[PBEsol] Ir₃Ni₂ [C2/m]: min. optical phonon freq. at Γ (imag. as negative) = 132.7 1/cm